DFT results

optB88-vdW//r2SCAN+rVV10 gives methoxo(methyl)bis(methylcyclopentadienyl)hafnium adsorbed on a full inhibitor layer of acetylacetone (enol) (bound by Hacac + OH* → C5H7O2* + H2O; 3.3 per nm²), less one molecule per cell, on non-crystalline HfO$_2$ with 6.7 surface OH groups per square nanometer (lateral cell area: 1.19 nm²) (remark: not checked against measurements; one patch of a glass that a learned potential made) a molecular adsorption energy (negative if bound) of -1.12 eV. rev-vdW-DF2//r2SCAN+rVV10 gives (2,4-dimethylpentadienyl)(ethylcyclopentadienyl)ruthenium adsorbed on a full inhibitor layer of 3-hexyne (bound by hexyne → C6H9* + ½ H2; 3.2 per nm²) on clean Ru(0001) (lateral cell area: 1.57 nm²) (remark: not checked against measurements) a molecular adsorption energy (negative if bound) of -0.61 eV. HSE06-D3(BJ)//r2SCAN+rVV10 predicts that bis(ethylcyclopentadienyl)ruthenium adsorbed on non-crystalline Ta$_2$O$_5$ with 4.7 surface OH groups per square nanometer (lateral cell area: 1.27 nm²) (remark: not checked against measurements; one patch of a glass that a learned potential made; the slab has a lower form) has a molecular adsorption energy (negative if bound) of -1.63 eV. rev-vdW-DF2//r2SCAN+rVV10 predicts that tetrakis(dimethylamido)zirconium adsorbed on a full inhibitor layer of bis(dimethylamino)dimethylsilane (bound by SiMe2(NMe2)2 + H* → SiC4H12N* + C2H7N; 2.3 per nm²), less one molecule per cell, on hydroxylated m-ZrO$_2$($\bar{1}$11) with 4.5 × 10¹⁴ bridging OH/cm² (lateral cell area: 1.33 nm²) (remark: not checked against measurements) has a molecular adsorption energy (negative if bound) of -1.56 eV. optB88-vdW//r2SCAN+rVV10 predicts that WCl5 adsorbed on a full inhibitor layer of (dimethylamino)trimethylsilane (bound by SiMe3(NMe2) + H* → SiC3H9* + C2H7N; 2.8 per nm²), less one molecule per cell, on amorphous SiO2 with 4.1 OH per nm² (1.45 nm² cell) (remark: not checked against measurements; one patch of a glass that a learned potential made; the slab has a lower form) has a molecular adsorption energy (negative if bound) of -0.94 eV. ωB97M-V//r2SCAN+rVV10 predicts that dichlorobis(cyclopentadienyl)hafnium adsorbed on amorphous WO$_3$ surface bearing 4.1 OH groups per square nanometer, a model of the native oxide on W metal (lateral cell area: 1.46 nm²) (remark: not checked against measurements; one patch of a glass that a learned potential made) has a molecular adsorption energy (negative if bound) of -1.05 eV. optB88-vdW//r2SCAN+rVV10 gives (dimethylamino)trimethylsilane adsorbed on Si(100)-(2×1):H with one H per dimer atom (lateral cell area: 1.18 nm²) (remark: not checked against measurements) a molecular adsorption energy (negative if bound) of -0.61 eV. RPBE//r2SCAN+rVV10 gives TiBr4 adsorbed on clean Cu(111) (lateral cell area: 0.88 nm²) (remark: not checked against measurements) a molecular adsorption energy (negative if bound) of 0.53 eV. HSE06-D3(BJ)//r2SCAN+rVV10 gives bis(ethylcyclopentadienyl)ruthenium adsorbed on a full inhibitor layer of aniline (bound by aniline + OH* → C6H6N* + H2O; 4.2 per nm²) on Cu$_2$O(100) with a bridging OH density of 5.6 nm⁻², as a model of the native oxide on Cu (lateral cell area: 1.43 nm²) (remark: not checked against measurements) a molecular adsorption energy (negative if bound) of -0.74 eV. HSE06-D3(BJ)//r2SCAN+rVV10 gives MoO2Cl2 adsorbed on a full inhibitor layer of benzenethiol (bound by PhSH + OH* → C6H5S* + H2O; 2.7 per nm²), less one molecule per cell, on non-crystalline Al$_2$O$_3$ with 7.2 surface OH groups per square nanometer (lateral cell area: 1.11 nm²) (remark: not checked against measurements; one patch of a glass that a learned potential made; the slab has a lower form) a molecular adsorption energy (negative if bound) of -1.43 eV. optB88-vdW//r2SCAN+rVV10 predicts that SiH4 adsorbed on unpassivated, adsorbate-free p(2x2) Ge(100) with asymmetric surface dimers (lateral cell area: 1.28 nm²) (remark: not checked against measurements) has a molecular adsorption energy (negative if bound) of -0.33 eV. optB88-vdW//r2SCAN+rVV10 gives MoCl5 adsorbed on a full inhibitor layer of 1,2-ethanedithiol (bound by ethanedithiol + NH2* → C2H5S2* + NH3; 3.4 per nm²) on a-Si$_3$N$_4$ surface bearing 4.3 NH$_2$ groups and 4.3 NH groups per nm² (lateral cell area: 1.16 nm²) (remark: not checked against measurements; one patch of a glass that a learned potential made; the reference layer relaxed to a lower form; the slab has a lower form) a molecular adsorption energy (negative if bound) of -1.18 eV. optB88-vdW//r2SCAN+rVV10 predicts that butanethiol adsorbed on clean W(110) (lateral cell area: 1.13 nm²) (remark: not checked against measurements) has a molecular adsorption energy (negative if bound) of -1.83 eV. rev-vdW-DF2//r2SCAN+rVV10 predicts that MoOCl4 adsorbed on a full inhibitor layer of butanethiol (bound by BuSH → C4H9S* + ½ H2; 5.6 per nm²), less one molecule per cell, on pristine TiN(100) (lateral cell area: 1.78 nm²) (remark: not checked against measurements; it binds more strongly between the inhibitors; the adsorbed precursor is ionized, so this holds only at about one per cell; the reference layer relaxed to a lower form) has a molecular adsorption energy (negative if bound) of -1.08 eV. optB88-vdW//r2SCAN+rVV10 predicts that aniline adsorbed on bare WC(0001), ending in W (lateral cell area: 0.88 nm²) (remark: not checked against measurements) has a molecular adsorption energy (negative if bound) of -2.92 eV. RPBE//r2SCAN+rVV10 gives acetylacetone (enol) adsorbed on clean Co(0001) (lateral cell area: 0.84 nm²) (remark: not checked against measurements) a molecular adsorption energy (negative if bound) of 0.82 eV.